DFT results

- AlN, pair made of a Ge-on-Al substitution and a Sc-on-Al substitution (Ge(Al)–Sc(Al)), charge 0, spin 1/2, about C1 symmetry, nucleus: Sc with 4 N at 2.05 to 2.10 Å, part of the defect, 2.86 Å from the atom with the most spin: r2SCAN on HSE06 geometries (remark: not checked against measurements; this charge is never the stable one) quadrupole coupling eQVzz/h of ⁴⁵Sc -12.3 MHz